Calculated properties

Q: What does binary-encounter-Bethe (BEB) theory on G0W0 levels//ωB97X-D3(BJ) give for gaseous Ge(O)H (name: hydridooxogermanium) (remark: not checked against measurements)?
A: The k_ion (Maxwellian electrons, k_BT = 2 eV) is 1.6e-16 m³/s, the k_ion (Maxwellian electrons, k_BT = 3 eV) is 1.3e-15 m³/s, the k_ion (Maxwellian electrons, k_BT = 5 eV) is 8.4e-15 m³/s and the k_ion (Maxwellian electrons, k_BT = 10 eV) is 4.2e-14 m³/s.

Q: What does binary-encounter-Bethe (BEB) theory on G0W0 levels//ωB97X-D3(BJ) give for gaseous RuO2 (name: ruthenium dioxide) (remark: not checked against measurements)?
A: The k_ion (Maxwellian electrons, k_BT = 2 eV) is 2e-16 m³/s, the k_ion (Maxwellian electrons, k_BT = 3 eV) is 1.7e-15 m³/s, the k_ion (Maxwellian electrons, k_BT = 5 eV) is 1.1e-14 m³/s and the k_ion (Maxwellian electrons, k_BT = 10 eV) is 5.8e-14 m³/s.

Task: estimate the binary-encounter-Bethe (BEB) theory on G0W0 levels//ωB97X-D3(BJ) result for gaseous Rh(MeCp)(CO) (name: carbonyl(methylcyclopentadienyl)rhodium) (remark: not checked against measurements; a ground state's spin is unsure).
Answer: k_ion (Maxwellian electrons, k_BT = 2 eV) 1.7e-15 m³/s, k_ion (Maxwellian electrons, k_BT = 3 eV) 9.1e-15 m³/s, k_ion (Maxwellian electrons, k_BT = 5 eV) 4.5e-14 m³/s and k_ion (Maxwellian electrons, k_BT = 10 eV) 1.9e-13 m³/s

Task: estimate the binary-encounter-Bethe (BEB) theory on G0W0 levels//ωB97X-D3(BJ) result for gaseous La(NEtMe)2(OH) (name: bis(ethylmethylamido)(hydroxo)lanthanum) (remark: not checked against measurements).
Answer: k_ion (Maxwellian electrons, k_BT = 2 eV) 1.7e-15 m³/s, k_ion (Maxwellian electrons, k_BT = 3 eV) 1e-14 m³/s, k_ion (Maxwellian electrons, k_BT = 5 eV) 5.3e-14 m³/s and k_ion (Maxwellian electrons, k_BT = 10 eV) 2.4e-13 m³/s

Task: estimate the binary-encounter-Bethe (BEB) theory on G0W0 levels//ωB97X-D3(BJ) result for gaseous MoF5(OH) (name: pentafluoro(hydroxo)molybdenum) (remark: not checked against measurements).
Answer: k_ion (Maxwellian electrons, k_BT = 2 eV) 3.2e-17 m³/s, k_ion (Maxwellian electrons, k_BT = 3 eV) 5.5e-16 m³/s, k_ion (Maxwellian electrons, k_BT = 5 eV) 6.3e-15 m³/s and k_ion (Maxwellian electrons, k_BT = 10 eV) 5e-14 m³/s

Q: What does binary-encounter-Bethe (BEB) theory on G0W0 levels//ωB97X-D3(BJ) give for gaseous NiCl2(OMe2) (name: dichloro(dimethyl ether)nickel) (remark: not checked against measurements)?
A: The k_ion (Maxwellian electrons, k_BT = 2 eV) is 3.1e-16 m³/s, the k_ion (Maxwellian electrons, k_BT = 3 eV) is 2.9e-15 m³/s, the k_ion (Maxwellian electrons, k_BT = 5 eV) is 2e-14 m³/s and the k_ion (Maxwellian electrons, k_BT = 10 eV) is 1.1e-13 m³/s.

Q: What does binary-encounter-Bethe (BEB) theory on G0W0 levels//ωB97X-D3(BJ) give for gaseous Ru(allyl)Cl(CO) (name: (allyl)(carbonyl)chlororuthenium) (remark: not checked against measurements)?
A: The k_ion (Maxwellian electrons, k_BT = 2 eV) is 7.1e-16 m³/s, the k_ion (Maxwellian electrons, k_BT = 3 eV) is 5.1e-15 m³/s, the k_ion (Maxwellian electrons, k_BT = 5 eV) is 3e-14 m³/s and the k_ion (Maxwellian electrons, k_BT = 10 eV) is 1.5e-13 m³/s.

Q: What does binary-encounter-Bethe (BEB) theory on Hartree-Fock orbitals with an ωB97M-V threshold give for gaseous LaPhCl2 (name: dichloro(phenyl)lanthanum) (remark: not checked against measurements)?
A: The k_ion (Maxwellian electrons, k_BT = 2 eV) is 8.2e-16 m³/s, the k_ion (Maxwellian electrons, k_BT = 3 eV) is 6.1e-15 m³/s, the k_ion (Maxwellian electrons, k_BT = 5 eV) is 3.7e-14 m³/s and the k_ion (Maxwellian electrons, k_BT = 10 eV) is 1.8e-13 m³/s.

Task: estimate the binary-encounter-Bethe (BEB) theory on G0W0 levels//ωB97X-D3(BJ) result for gaseous ZrMe4 (name: tetramethylzirconium) (remark: not checked against measurements).
Answer: k_ion (Maxwellian electrons, k_BT = 2 eV) 6.6e-16 m³/s, k_ion (Maxwellian electrons, k_BT = 3 eV) 5e-15 m³/s, k_ion (Maxwellian electrons, k_BT = 5 eV) 3e-14 m³/s and k_ion (Maxwellian electrons, k_BT = 10 eV) 1.5e-13 m³/s

Q: What does binary-encounter-Bethe (BEB) theory on G0W0 levels//ωB97X-D3(BJ) give for gaseous SnMe3(SiMe3) (name: trimethyl(trimethylsilyl)tin) (remark: not checked against measurements)?
A: The k_ion (Maxwellian electrons, k_BT = 2 eV) is 8.9e-16 m³/s, the k_ion (Maxwellian electrons, k_BT = 3 eV) is 6.8e-15 m³/s, the k_ion (Maxwellian electrons, k_BT = 5 eV) is 4.2e-14 m³/s and the k_ion (Maxwellian electrons, k_BT = 10 eV) is 2.1e-13 m³/s.

Q: What does binary-encounter-Bethe (BEB) theory on Hartree-Fock orbitals with an ωB97M-V threshold give for gaseous VCpF (name: (cyclopentadienyl)fluorovanadium) (remark: not checked against measurements)?
A: The k_ion (Maxwellian electrons, k_BT = 2 eV) is 4.9e-16 m³/s, the k_ion (Maxwellian electrons, k_BT = 3 eV) is 3.3e-15 m³/s, the k_ion (Maxwellian electrons, k_BT = 5 eV) is 1.9e-14 m³/s and the k_ion (Maxwellian electrons, k_BT = 10 eV) is 9.5e-14 m³/s.

Task: estimate the binary-encounter-Bethe (BEB) theory on G0W0 levels//ωB97X-D3(BJ) result for gaseous AlCl(NCO) (name: chloro(isocyanato)aluminium) (remark: not checked against measurements).
Answer: k_ion (Maxwellian electrons, k_BT = 2 eV) 2.7e-16 m³/s, k_ion (Maxwellian electrons, k_BT = 3 eV) 2.2e-15 m³/s, k_ion (Maxwellian electrons, k_BT = 5 eV) 1.4e-14 m³/s and k_ion (Maxwellian electrons, k_BT = 10 eV) 7.5e-14 m³/s

Q: What does binary-encounter-Bethe (BEB) theory on G0W0 levels//ωB97X-D3(BJ) give for gaseous SnH2I2 (name: dihydridodiiodotin) (remark: not checked against measurements)?
A: The k_ion (Maxwellian electrons, k_BT = 2 eV) is 8.1e-16 m³/s, the k_ion (Maxwellian electrons, k_BT = 3 eV) is 6e-15 m³/s, the k_ion (Maxwellian electrons, k_BT = 5 eV) is 3.4e-14 m³/s and the k_ion (Maxwellian electrons, k_BT = 10 eV) is 1.5e-13 m³/s.

Q: What does binary-encounter-Bethe (BEB) theory on Hartree-Fock orbitals with an ωB97M-V threshold give for gaseous NbCl5(C2H4) (name: pentachloro(ethylene)niobium) (remark: not checked against measurements)?
A: The k_ion (Maxwellian electrons, k_BT = 2 eV) is 3.1e-16 m³/s, the k_ion (Maxwellian electrons, k_BT = 3 eV) is 3.3e-15 m³/s, the k_ion (Maxwellian electrons, k_BT = 5 eV) is 2.6e-14 m³/s and the k_ion (Maxwellian electrons, k_BT = 10 eV) is 1.5e-13 m³/s.

Q: What does binary-encounter-Bethe (BEB) theory on G0W0 levels//ωB97X-D3(BJ) give for gaseous BMeCl2 (name: dichloro(methyl)borane) (remark: not checked against measurements)?
A: The k_ion (Maxwellian electrons, k_BT = 2 eV) is 1.6e-16 m³/s, the k_ion (Maxwellian electrons, k_BT = 3 eV) is 1.7e-15 m³/s, the k_ion (Maxwellian electrons, k_BT = 5 eV) is 1.3e-14 m³/s and the k_ion (Maxwellian electrons, k_BT = 10 eV) is 7.7e-14 m³/s.

Q: What does binary-encounter-Bethe (BEB) theory on Hartree-Fock orbitals with an ωB97M-V threshold give for gaseous ZrBr (name: zirconium monobromide) (remark: not checked against measurements; a ground state's spin is unsure)?
A: The k_ion (Maxwellian electrons, k_BT = 2 eV) is 2.2e-15 m³/s, the k_ion (Maxwellian electrons, k_BT = 3 eV) is 9.8e-15 m³/s, the k_ion (Maxwellian electrons, k_BT = 5 eV) is 3.8e-14 m³/s and the k_ion (Maxwellian electrons, k_BT = 10 eV) is 1.3e-13 m³/s.

Task: estimate the binary-encounter-Bethe (BEB) theory on Hartree-Fock orbitals with an ωB97M-V threshold result for gaseous Ru(acac)2(cod) (name: bis(acetylacetonato)(1,5-cyclooctadiene)ruthenium) (remark: not checked against measurements).
Answer: k_ion (Maxwellian electrons, k_BT = 2 eV) 1.7e-15 m³/s, k_ion (Maxwellian electrons, k_BT = 3 eV) 1.1e-14 m³/s, k_ion (Maxwellian electrons, k_BT = 5 eV) 6.6e-14 m³/s and k_ion (Maxwellian electrons, k_BT = 10 eV) 3.4e-13 m³/s

Q: What does binary-encounter-Bethe (BEB) theory on G0W0 levels//ωB97X-D3(BJ) give for gaseous InBr3 (name: indium tribromide) (remark: not checked against measurements)?
A: The k_ion (Maxwellian electrons, k_BT = 2 eV) is 4.7e-16 m³/s, the k_ion (Maxwellian electrons, k_BT = 3 eV) is 4.1e-15 m³/s, the k_ion (Maxwellian electrons, k_BT = 5 eV) is 2.7e-14 m³/s and the k_ion (Maxwellian electrons, k_BT = 10 eV) is 1.3e-13 m³/s.

Q: What does binary-encounter-Bethe (BEB) theory on G0W0 levels//ωB97X-D3(BJ) give for gaseous SbFCl (name: chlorofluoroantimony) (remark: not checked against measurements)?
A: The k_ion (Maxwellian electrons, k_BT = 2 eV) is 2.9e-16 m³/s, the k_ion (Maxwellian electrons, k_BT = 3 eV) is 2.1e-15 m³/s, the k_ion (Maxwellian electrons, k_BT = 5 eV) is 1.3e-14 m³/s and the k_ion (Maxwellian electrons, k_BT = 10 eV) is 6.4e-14 m³/s.

Task: estimate the binary-encounter-Bethe (BEB) theory on G0W0 levels//ωB97X-D3(BJ) result for gaseous Mn(OH)(acac) (name: (acetylacetonato)(hydroxo)manganese) (remark: not checked against measurements).
Answer: k_ion (Maxwellian electrons, k_BT = 2 eV) 5e-16 m³/s, k_ion (Maxwellian electrons, k_BT = 3 eV) 3.9e-15 m³/s, k_ion (Maxwellian electrons, k_BT = 5 eV) 2.5e-14 m³/s and k_ion (Maxwellian electrons, k_BT = 10 eV) 1.4e-13 m³/s

Task: estimate the binary-encounter-Bethe (BEB) theory on G0W0 levels//ωB97X-D3(BJ) result for gaseous Ru(Me-amd)2(CO) (name: carbonylbis(N,N'-dimethylacetamidinato)ruthenium) (remark: not checked against measurements).
Answer: k_ion (Maxwellian electrons, k_BT = 2 eV) 2.6e-15 m³/s, k_ion (Maxwellian electrons, k_BT = 3 eV) 1.4e-14 m³/s, k_ion (Maxwellian electrons, k_BT = 5 eV) 7.2e-14 m³/s and k_ion (Maxwellian electrons, k_BT = 10 eV) 3.3e-13 m³/s

Q: What does binary-encounter-Bethe (BEB) theory on G0W0 levels//ωB97X-D3(BJ) give for gaseous SiEt(NMe2)2 (name: bis(dimethylamido)(ethyl)silicon) (remark: not checked against measurements)?
A: The k_ion (Maxwellian electrons, k_BT = 2 eV) is 1.3e-15 m³/s, the k_ion (Maxwellian electrons, k_BT = 3 eV) is 7.7e-15 m³/s, the k_ion (Maxwellian electrons, k_BT = 5 eV) is 4.2e-14 m³/s and the k_ion (Maxwellian electrons, k_BT = 10 eV) is 2e-13 m³/s.

Task: estimate the binary-encounter-Bethe (BEB) theory on G0W0 levels//ωB97X-D3(BJ) result for gaseous W(NtBu)2(NMe2) (name: bis(tert-butylimido)(dimethylamido)tungsten) (remark: not checked against measurements).
Answer: k_ion (Maxwellian electrons, k_BT = 2 eV) 1.7e-15 m³/s, k_ion (Maxwellian electrons, k_BT = 3 eV) 1.1e-14 m³/s, k_ion (Maxwellian electrons, k_BT = 5 eV) 6.5e-14 m³/s and k_ion (Maxwellian electrons, k_BT = 10 eV) 3.2e-13 m³/s

Task: estimate the binary-encounter-Bethe (BEB) theory on G0W0 levels//ωB97X-D3(BJ) result for gaseous TaF2Cl3 (name: trichlorodifluorotantalum) (remark: not checked against measurements).
Answer: k_ion (Maxwellian electrons, k_BT = 2 eV) 1.5e-16 m³/s, k_ion (Maxwellian electrons, k_BT = 3 eV) 1.8e-15 m³/s, k_ion (Maxwellian electrons, k_BT = 5 eV) 1.5e-14 m³/s and k_ion (Maxwellian electrons, k_BT = 10 eV) 9.4e-14 m³/s

Q: What does binary-encounter-Bethe (BEB) theory on G0W0 levels//ωB97X-D3(BJ) give for gaseous CHClI2 (name: chlorodiiodomethane) (remark: not checked against measurements)?
A: The k_ion (Maxwellian electrons, k_BT = 2 eV) is 7.4e-16 m³/s, the k_ion (Maxwellian electrons, k_BT = 3 eV) is 5.5e-15 m³/s, the k_ion (Maxwellian electrons, k_BT = 5 eV) is 3.2e-14 m³/s and the k_ion (Maxwellian electrons, k_BT = 10 eV) is 1.4e-13 m³/s.

Task: estimate the binary-encounter-Bethe (BEB) theory on G0W0 levels//ωB97X-D3(BJ) result for gaseous WI2 (name: tungsten diiodide) (remark: not checked against measurements).
Answer: k_ion (Maxwellian electrons, k_BT = 2 eV) 1.2e-15 m³/s, k_ion (Maxwellian electrons, k_BT = 3 eV) 8e-15 m³/s, k_ion (Maxwellian electrons, k_BT = 5 eV) 4.1e-14 m³/s and k_ion (Maxwellian electrons, k_BT = 10 eV) 1.7e-13 m³/s

Task: estimate the binary-encounter-Bethe (BEB) theory on G0W0 levels//ωB97X-D3(BJ) result for gaseous ZnEt(NEtMe) (name: ethyl(ethylmethylamido)zinc) (remark: not checked against measurements).
Answer: k_ion (Maxwellian electrons, k_BT = 2 eV) 7.4e-16 m³/s, k_ion (Maxwellian electrons, k_BT = 3 eV) 4.9e-15 m³/s, k_ion (Maxwellian electrons, k_BT = 5 eV) 2.9e-14 m³/s and k_ion (Maxwellian electrons, k_BT = 10 eV) 1.4e-13 m³/s

Q: What does binary-encounter-Bethe (BEB) theory on G0W0 levels//ωB97X-D3(BJ) give for gaseous VOF (name: fluorooxovanadium) (remark: not checked against measurements)?
A: The k_ion (Maxwellian electrons, k_BT = 2 eV) is 1.3e-16 m³/s, the k_ion (Maxwellian electrons, k_BT = 3 eV) is 1.1e-15 m³/s, the k_ion (Maxwellian electrons, k_BT = 5 eV) is 7.8e-15 m³/s and the k_ion (Maxwellian electrons, k_BT = 10 eV) is 4.2e-14 m³/s.

Q: What does binary-encounter-Bethe (BEB) theory on G0W0 levels//ωB97X-D3(BJ) give for gaseous W(CO)2(N2) (name: dicarbonyl(dinitrogen)tungsten) (remark: not checked against measurements)?
A: The k_ion (Maxwellian electrons, k_BT = 2 eV) is 1.5e-15 m³/s, the k_ion (Maxwellian electrons, k_BT = 3 eV) is 7.4e-15 m³/s, the k_ion (Maxwellian electrons, k_BT = 5 eV) is 3.3e-14 m³/s and the k_ion (Maxwellian electrons, k_BT = 10 eV) is 1.4e-13 m³/s.

Task: estimate the binary-encounter-Bethe (BEB) theory on G0W0 levels//ωB97X-D3(BJ) result for gaseous Ti(vinyl)Cl3 (name: trichloro(vinyl)titanium) (remark: not checked against measurements).
Answer: k_ion (Maxwellian electrons, k_BT = 2 eV) 3.4e-16 m³/s, k_ion (Maxwellian electrons, k_BT = 3 eV) 3.4e-15 m³/s, k_ion (Maxwellian electrons, k_BT = 5 eV) 2.4e-14 m³/s and k_ion (Maxwellian electrons, k_BT = 10 eV) 1.3e-13 m³/s

Task: estimate the binary-encounter-Bethe (BEB) theory on G0W0 levels//ωB97X-D3(BJ) result for gaseous O2CH (name: the neutral radical of the formato ligand) (remark: not checked against measurements).
Answer: k_ion (Maxwellian electrons, k_BT = 2 eV) 3.4e-17 m³/s, k_ion (Maxwellian electrons, k_BT = 3 eV) 4.1e-16 m³/s, k_ion (Maxwellian electrons, k_BT = 5 eV) 3.7e-15 m³/s and k_ion (Maxwellian electrons, k_BT = 10 eV) 2.5e-14 m³/s

Task: estimate the binary-encounter-Bethe (BEB) theory on G0W0 levels//ωB97X-D3(BJ) result for gaseous TiCp2 (name: bis(cyclopentadienyl)titanium) (remark: not checked against measurements).
Answer: k_ion (Maxwellian electrons, k_BT = 2 eV) 2e-15 m³/s, k_ion (Maxwellian electrons, k_BT = 3 eV) 1.1e-14 m³/s, k_ion (Maxwellian electrons, k_BT = 5 eV) 5.3e-14 m³/s and k_ion (Maxwellian electrons, k_BT = 10 eV) 2.3e-13 m³/s